Calculated properties

According to r2SCAN, Ir4Ni5 [I4/mmm] has a formation energy from the elements of 0.02 eV per atom.

At the r²SCAN+U level, Mo8WY7F48 [R-3] shows a formation energy from the elements of -3.47 eV per atom.

According to r2SCAN, Hf6N [P-31c] has a formation energy from the elements of -0.61 eV per atom.

According to r²SCAN+rVV10, AlGaZnS4 [I-4] has a formation energy from the elements of -1.05 eV per atom.

According to r2SCAN, AuNi2Pr2 [Cmmm] has a formation energy from the elements of -0.49 eV per atom.

At the r2SCAN level, Cd3K2GeP4 [Cm] shows a formation energy from the elements of -0.33 eV per atom.

At the r²SCAN+rVV10 level, Bi24IrSb7Se48 [Cm] shows a formation energy from the elements of -0.36 eV per atom.

According to r2SCAN, RbTaP2O8 [C2/m] has a formation energy from the elements of -2.68 eV per atom.